Computed values

Q: What does r2SCAN + transition-state theory with a kT/h prefactor give for a regular Si-Si bond near the interface of SiO2 on Si0.5Ge0.5(001) strained to Si (1.6 Å into the Si0.5Ge0.5 from interface 1, total charge 0, reaction: Si-Si + NH3 → Si-NH2 + H-Si) (remark: one path at one site in one model; an end point may not be fully relaxed; the start differs between HSE06 and r2SCAN; not checked against measurements)?
A: The log10 of the zero-point-energy-corrected forward reaction frequency in Hz (s⁻¹) at 125 °C is -15.7 and the log10 of the zero-point-energy-corrected forward reaction frequency in Hz (s⁻¹) at 400 °C is -3.8.